Computed values

## AlInScY (F-43m), (110) facet, 10.0 Å film
v2-sregTM results
WF: 3.55 eV

## Ni3RhSi2 (Pmc21), (010) facet, 20.7 Å film
DFT-LDA results
WF: 4.82 eV

## Zn2Sr (P63/mmc), (10-10) facet, 5.0 Å film
HSE12s results
WF: 2.46 eV

## Sc3Co2Si4 (C2/m), (010) surface, 7.8 Å film
GGA-PBEsol results
WF: 4.30 eV

## Ag8Sc (I4/mmm), (100) facet, 8.6 Å film
GGA-PBEsol results
WF: 4.43 eV

## Ta3Te4 (P63/m), (0001) surface, 5.3 Å film
GGA-PBEsol results
WF: 4.46 eV

## Ru3V (P63/mmc), (10-10) facet, 4.7 Å film
GGA-PBEsol results
WF: 4.93 eV

## NpAs (Fm-3m), (001) surface, 8.6 Å film
DFT-LDA results
WF: 3.80 eV

## ordered Ta0.5Nb0.5C (R3m), (11-20) facet, 9.3 Å film
HSE results
WF: 3.91 eV

## Ag5Se (P-62m), (10-10) facet, 13.1 Å film
GGA-PBEsol results
WF: 4.98 eV

## ZnBi2F12, neutral F vacancy (site 1 of 6) in a sheet, 30-atom cell
BEEF-vdW results
remark: doubtful
WF: 8.65 eV

## InRhU (P-62m), (10-10) facet, 18.5 Å film
GGA-PBEsol results
WF: 3.37 eV